Crystal  Case  Theory  Remark  Result
gaseous GeH3Cl⁺  doublet, cation of: chlorogermane  ωB97X-D3(BJ)  -  energy of zero-point vibrations 0.605 eV; lowest vibrational frequency in the harmonic approximation 312 1/cm; maximum harmonic vibrational wavenumber 2309 1/cm
gaseous BCl2(NSi2H6)⁻  doublet, anion of: dichloro(disilylamino)borane  ωB97X-D3(BJ)  the ion is at best metastable  energy of zero-point vibrations 1.703 eV